crystal & symmetry & case & method & result \\
\hline
CsBaIrH6(110) & F-43m, cubic & d_slab = 8.8 Å & vdW-DF & electron affinity 1.4 eV \\
BaMgZn2 & R-3m, rhombohedral & - & DFT-r2SCAN & density of states within about 0.4 eV of the Fermi level 0.675 states/eV per atom \\
RhTe6Cl3 & R-3c, rhombohedral & neutral chlorine self-interstitial, 40-atom supercell & r²SCAN+rVV10 & calculated widest gap near the Fermi level 1.163 eV; calculated gap between filled and empty levels 0.000 eV \\
La2IrRu2Ni & C2/m, monoclinic & - & SevenNet-l3i5 (machine-learned potential) & shear modulus (Hill average) 30.13 GPa; Young's modulus (Hill average) 83.97 GPa; highest zone-centre vibration of the computed cell 200.7 cm⁻¹; energy of mixing from La2Ru3Ni and La2Ir3Ni in the R-3m structure -9.938 meV/atom; Poisson's ratio (Hill average) 0.394; longitudinal speed of sound in a polycrystal 3.994 km/s \\
RuCo2AlC & P4/mmm, tetragonal & germanium atom occupying a carbon lattice site, 16.7% Ge doping & DFT-r2SCAN & density of states within about 0.4 eV of the Fermi level 0.481 states/eV per atom; spin polarisation near the Fermi level -19.02 %; net spin moment of the cell 9.594 μB; largest spin moment on one atom 1.272 μB \\
Fe2Co & P-3m1, trigonal & - & EAM (force field) & volume 11 Å³ per atom \\
Sc2TeS & P63/mmc & (11-20) surface, 3.8 Å film & DFT-HSE06 & calculated band gap 0.0 eV \\
Mn3Ga4(0001) & R-3m, rhombohedral & d_slab = 19.5 Å & PET-OMat-S (machine-learned potential) & surface energy 1.1 J/m² \\
CaAuBiSe3(001) & P2_1/m, monoclinic & d_slab = 9.5 Å & DFT-PBEsol & surface energy 0.3 J/m² \\
TiAg2 & P6/mmm & - & PET-OMAD-S (machine-learned potential) & formation energy 0.0 eV per atom \\
NiSi & Pmmn, orthorhombic & iron atom occupying a nickel lattice site, sublattice concentration 1/16 & PET-OMat-S (machine-learned potential) & substitution energy 0.2 eV \\
Ba2IrO3(010) & Immm, orthorhombic & d_slab = 4.0 Å & DFT-r2SCAN & mean distance to the nearest neighbour 2.153 Å; distance between the film's outermost nuclei 2.591 Å; shortest distance between two atoms 1.942 Å \\